Calculations on NaInSn2 (P212121) (temperature: 300) with Boltzmann equation in PET-MAD, on a structure that the potential relaxed and DFT didn't yield a coherence (tunnelling) conductivity normalised to total κL at 300 K (BTE, MLIP force constants) of 18.45 %, a relative contribution of four-phonon processes to the scattering of heat-carrying modes at 300 K, from the Boltzmann transport equation with a machine-learned potential of 15.5 %, a mean free path above which phonons carry half of the heat at 300 K (Boltzmann transport, machine-learned potential) of 15.9 nm, a 300 K lattice thermal conductivity (LTC) along a from the Peierls–Boltzmann equation using a machine-learned potential of 0.89 W m-1 K-1, a κL along b at 300 K (BTE, MLIP) of 0.64 W m-1 K-1 and a κph ∥ c (300 K, BTE, ML potential) of 0.70 W m-1 K-1.
Calculations on Ba3PdAs2 (Pnma) (temperature: 300) with Boltzmann equation in PET-MAD, on a structure that the potential relaxed and DFT didn't yield a coherence (tunnelling) conductivity normalised to total κL at 300 K (BTE, MLIP force constants) of 27.17 %, a relative contribution of four-phonon processes to the scattering of heat-carrying modes at 300 K, from the Boltzmann transport equation with a machine-learned potential of 10.9 %, a mean free path above which phonons carry half of the heat at 300 K (Boltzmann transport, machine-learned potential) of 11.9 nm, a 300 K lattice thermal conductivity (LTC) along a from the Peierls–Boltzmann equation using a machine-learned potential of 0.53 W m-1 K-1, a κL along b at 300 K (BTE, MLIP) of 0.69 W m-1 K-1 and a κph ∥ c (300 K, BTE, ML potential) of 0.54 W m-1 K-1.
With Boltzmann equation in PET-MAD, on a structure that the potential relaxed and DFT didn't, we obtain for Cu2MgSnTe4 (I-42m) (temperature: 300) a coherence (tunnelling) conductivity normalised to total κL at 300 K (BTE, MLIP force constants) of 0.88 %, a relative contribution of four-phonon processes to the scattering of heat-carrying modes at 300 K, from the Boltzmann transport equation with a machine-learned potential of 18.1 %, a mean free path above which phonons carry half of the heat at 300 K (Boltzmann transport, machine-learned potential) of 115.2 nm, a 300 K lattice thermal conductivity (LTC) along a from the Peierls–Boltzmann equation using a machine-learned potential of 7.46 W m-1 K-1, a κL along b at 300 K (BTE, MLIP) of 7.46 W m-1 K-1 and a κph ∥ c (300 K, BTE, ML potential) of 6.20 W m-1 K-1.
With Boltzmann equation in PET-MAD, on a structure that the potential relaxed and DFT didn't, we obtain for CdInSbTe (R3m) (temperature: 300) a coherence (tunnelling) conductivity normalised to total κL at 300 K (BTE, MLIP force constants) of 1.04 %, a relative contribution of four-phonon processes to the scattering of heat-carrying modes at 300 K, from the Boltzmann transport equation with a machine-learned potential of 20.9 %, a mean free path above which phonons carry half of the heat at 300 K (Boltzmann transport, machine-learned potential) of 138.3 nm, a 300 K lattice thermal conductivity (LTC) along a from the Peierls–Boltzmann equation using a machine-learned potential of 6.05 W m-1 K-1, a κL along b at 300 K (BTE, MLIP) of 6.05 W m-1 K-1 and a κph ∥ c (300 K, BTE, ML potential) of 5.67 W m-1 K-1.
Calculations on In2GeSe (I-42d) (temperature: 300) with Boltzmann equation in PET-MAD, on a structure that the potential relaxed and DFT didn't yield a coherence (tunnelling) conductivity normalised to total κL at 300 K (BTE, MLIP force constants) of 3.00 %, a relative contribution of four-phonon processes to the scattering of heat-carrying modes at 300 K, from the Boltzmann transport equation with a machine-learned potential of 25.0 %, a mean free path above which phonons carry half of the heat at 300 K (Boltzmann transport, machine-learned potential) of 81.2 nm, a 300 K lattice thermal conductivity (LTC) along a from the Peierls–Boltzmann equation using a machine-learned potential of 4.27 W m-1 K-1, a κL along b at 300 K (BTE, MLIP) of 4.27 W m-1 K-1 and a κph ∥ c (300 K, BTE, ML potential) of 4.16 W m-1 K-1.